{"formula": "IrAl₇", "sg": "Pmmm", "xc": "GAM", "volume [A^3/atom]": 14.8}
{"formula": "SiO₂", "sg": "P2₁/c", "case": "(100)-plane biaxial strain: +1.5%", "xc": "DFT-r2SCAN", "b-axis lattice constant [Å]": 5.074, "unit cell dimension c [Å]": 10.18, "density [g/cm³]": 2.212, "average distance from each atom to its closest neighbor [Å]": 1.612, "shortest bond length from O to its first coordination sphere [Å]": 1.611, "maximum distance from O to its first-shell neighbors [Å]": 1.614, "measured": "unstrained SiO2 (phase not stated): density = 2.65 g/cm³ (crystalline)"}
{"formula": "TaNb₂V₂", "sg": "Cmcm", "xc": "N12", "remark": "doubtful: it relaxed to a cell whose proportions differ from the given one's by over 8%", "volume [A^3/atom]": 15.9}
{"formula": "Si₂CN₄", "sg": "Aea2", "xc": "HISS", "volume [A^3/atom]": 13.1}
{"formula": "MgAlGaSnAs₄", "sg": "I4̄", "xc": "r²SCAN+D3(BJ)", "electron effective mass m* [mₑ]": 0.10}
{"formula": "Mg₂PbSiPAs₃", "sg": "P1", "xc": "DFT-HSE06", "calculated smallest direct gap [eV]": 1.461}
{"formula": "KLi₂F₃", "sg": "Immm", "xc": "HISS", "lowest optical phonon frequency at Γ (imaginary shown as negative) [cm⁻¹]": 130.6}
{"formula": "LaZrN2", "sg": "R-3m", "case": "on the lattice of YZrN2", "xc": "DFT-HSE06", "N(E) within ~0.2 eV of E_F [states/eV per atom]": 0.194, "⟨v_F⟩ [10⁵ m/s]": 9.498}
{"formula": "Zr₂RuZn", "sg": "P4/mmm", "xc": "PET-OMat-S (machine-learned potential)", "modulus of rigidity (Hill average) [GPa]": 48.92, "E_VRH [GPa]": 130.3, "C11 [GPa]": 208.2, "C12 [GPa]": 96.01, "C13 [GPa]": 99.66, "C33 [GPa]": 165.1}
{"formula": "In₃Al₂GaSb₆", "sg": "P31m", "case": "(0001)-plane biaxial strain: +0.75%", "xc": "DFT-r2SCAN", "strain energy [meV atom⁻¹]": 1.204, "half-trace of the in-plane stress tensor (compression negative) [GPa]": 0.791}
{"formula": "CaTl₂SiSe₄", "sg": "I4̄2m", "xc": "DFT-PBEsol", "hole effective mass (harmonic mean over directions) [mₑ]": 0.464, "C11 [GPa]": 45.34, "C12 [GPa]": 14.00, "C13 [GPa]": 20.44, "C33 [GPa]": 69.00}
{"formula": "Mg₃BeS₄", "sg": "R3̄m", "xc": "r²SCAN+D4", "remark": "doubtful", "hole effective mass (harmonic mean over directions) [mₑ]": 0.663}
{"formula": "La₂Se₃", "sg": "R3̄c", "xc": "DFT-r2SCAN", "volume [A^3/atom]": 33.7}
{"formula": "Zr₂Cd", "sg": "I4/mmm", "xc": "DFT-r2SCAN", "ρλ perpendicular to the c-axis [10⁻¹⁶ Ω m²]": 11.22, "ρλ along the c-axis [10⁻¹⁶ Ω m²]": 17.55}
{"formula": "Ba₂SrHf₃O₉", "sg": "P3̄m1", "xc": "MACE-MPA-0 (machine-learned potential)", "modulus of rigidity (Hill average) [GPa]": 97.21, "E_VRH [GPa]": 242.8, "polycrystalline Poisson's ratio ν (Hill average)": 0.249, "longitudinal wave velocity of the polycrystalline aggregate [km s⁻¹]": 6.077, "transverse acoustic velocity v_T in polycrystalline form [km s⁻¹]": 3.514, "elastic-constant Debye temperature T_D [K]": 474.6}
{"formula": "La2Ag2O5", "sg": "C2/m", "case": "-3% biaxial strain in the (100) plane", "xc": "DFT-r2SCAN", "remark": "doubtful", "strain energy [meV atom⁻¹]": 19.33}
{"formula": "Hf₂MoPt", "sg": "Fm3̄m", "xc": "TM", "E_f [eV/atom]": -0.62}
{"formula": "MnPd₃O₆", "sg": "Cmmm", "xc": "r²SCAN+rVV10", "volume [A^3/atom]": 11.0}
{"formula": "4H-SiC", "xc": "DFT-r2SCAN", "modulus of rigidity (Hill average) [GPa]": 203.7, "E_VRH [GPa]": 470.7, "C11 [GPa]": 527.9, "C12 [GPa]": 108.6, "C13 [GPa]": 49.37, "measured": "Young's modulus = 480 GPa (4H, single crystal, 298 K, p-type layer, doubly-clamped beams, resonant beam frequency), C11 = 502 GPa (hexagonal (4H, 6H), single crystal, one value given for both 4H and 6H), C12 = 95 GPa (hexagonal (4H, 6H), single crystal, one value given for both 4H and 6H), C13 = 56 GPa (hexagonal (4H, 6H), single crystal, one value given for both 4H and 6H); SiC (hexagonal (α)): shear modulus = 192 GPa (ceramic, 293 K, high purity, hot-pressed powder)"}
{"formula": "Ti4AgSiN2", "sg": "P-6m2", "xc": "DFT-r2SCAN", "E_f [eV/atom]": -1.17}
{"formula": "MgInF₆", "sg": "Fm3̄m", "xc": "DFT (LDA)", "E_f [eV/atom]": -2.61}
{"formula": "Cd₂Sn₂AsSb₃", "sg": "C2", "xc": "TASK", "remark": "doubtful: the gap is so narrow that the bands may be crossed or inverted", "calculated E_gap [eV]": 0.14}
{"formula": "Mg₄SnSe₂Te₃", "sg": "R3m", "case": "(0001)-plane biaxial strain: +2%", "xc": "r²SCAN+rVV10", "volume [A^3/atom]": 25.6}
{"formula": "V2AlO", "sg": "P63/mmc", "xc": "DFT (LDA)", "N(E) within ~0.2 eV of E_F [states/eV per atom]": 0.746}